Computed values

compound & functional & remark & result \\
\hline
one Li atom on free-standing pristine graphene & r²SCAN+rVV10 & not checked against measurements & ΔE‡ for passage through the sheet, relative to the landing site 7.58 eV \\
single Ga atom on unsupported 1H-phase MoS2 monolayer with a Mo vacancy and three of the S atoms bonded to it also missing, cut from the upper face & r²SCAN+rVV10 & not checked against measurements; a trap on the path costs more to leave; from below, a trap on the path costs more to leave; leaving the opening costs more & top-to-bottom penetration barrier (E_b) from the as-landed adsorbed state 0.22 eV; crossing barrier from the lower face to the upper face, with the landed adatom as initial state 0.21 eV \\
isolated Ni atom on substrate-free 1H-WSe2 single layer with a through-thickness Se divacancy, one Se atom missing from each face at the same lateral site & rev-vdW-DF2 on r²SCAN+rVV10 geometries & not checked against measurements & ΔE‡ for passage through the sheet, relative to the landing site 1.93 eV \\
single Ru atom on free-standing graphene with a V_C monovacancy, 4% biaxial tensile strain & r²SCAN+rVV10 & not checked against measurements; leaving the opening costs more & ΔE‡ for passage through the sheet, relative to the landing site 2.10 eV \\
free-standing defect-free H-phase MoS2 monolayer with one Cu adatom, at 2% biaxial tensile strain & RPBE on r²SCAN+rVV10 geometries & not checked against measurements & ΔE‡ for passage through the sheet, relative to the landing site 3.52 eV \\
one Pt atom on suspended graphene with a hexa-vacancy comprising one hexagonal ring & r²SCAN+rVV10 & not checked against measurements; the atom falls into the opening, which then holds it; leaving the opening costs more & ΔE‡ for passage through the sheet, relative to the landing site 0.00 eV \\
single Cu atom on free-standing ML 1H-WS2 with a pair of nearest-neighbour vacant S columns & rev-vdW-DF2 on r²SCAN+rVV10 geometries & not checked against measurements & ΔE‡ for passage through the sheet, relative to the landing site 2.13 eV \\
single Li atom on freestanding h-BN monolayer with a 21.8° tilt grain boundary of pentagon-heptagon (5-7) pairs containing N-N bonds & RPBE on r²SCAN+rVV10 geometries & not checked against measurements; from below, a trap on the path costs more to leave & top-to-bottom penetration barrier (E_b) from the as-landed adsorbed state 1.28 eV; crossing barrier from the lower face to the upper face, with the landed adatom as initial state 1.39 eV \\
single K adatom on freestanding graphene with a four-atom hole (one C and its three neighbours) passivated by one H per rim atom (6 rim atoms) & HSE06+rVV10 on r²SCAN+rVV10 geometries & not checked against measurements & ΔE‡ for passage through the sheet, relative to the landing site 1.53 eV \\
1T-HfSe2 monolayer, free-standing, with adjacent upper-face and lower-face Se vacancies at minimum separation and one Ru atom & RPBE on r²SCAN+rVV10 geometries & not checked against measurements; the empty opening is metastable; leaving the opening costs more & ΔE‡ for passage through the sheet, relative to the landing site 1.24 eV \\
one Sc atom on free-standing graphene with a 21.8° tilt boundary of pentagons and heptagons & HSE06+rVV10 on r²SCAN+rVV10 geometries & not checked against measurements & ΔE‡ for passage through the sheet, relative to the landing site 6.21 eV \\
isolated Sb atom on substrate-free 1H-WSe2 single layer with a through-thickness Se divacancy, one Se atom missing from each face at the same lateral site & r²SCAN+rVV10 & not checked against measurements & ΔE‡ for passage through the sheet, relative to the landing site 2.57 eV \\
single Al atom on defective monolayer h-BN (free-standing, 4-atom vacancy: one B and its three first neighbours) & rev-vdW-DF2 on r²SCAN+rVV10 geometries & not checked against measurements & ΔE‡ for passage through the sheet, relative to the landing site 2.01 eV \\
lone Pt atom on a substrate-free pristine 1T-ZrS2 single layer & RPBE on r²SCAN+rVV10 geometries & not checked against measurements; may not be converged & ΔE‡ for passage through the sheet, relative to the landing site 2.14 eV \\
one Zr atom on free-standing graphene with a trivacancy & r²SCAN+rVV10 & not checked against measurements; leaving the opening costs more & ΔE‡ for passage through the sheet, relative to the landing site 0.03 eV \\
one V atom on free-standing 1L 1H-MoS2 with a 21.8°-misoriented 5-7 tilt boundary with S-S bonds & RPBE on r²SCAN+rVV10 geometries & not checked against measurements; a trap on the path costs more to leave; leaving the opening costs more & ΔE‡ for passage through the sheet, relative to the landing site 0.01 eV \\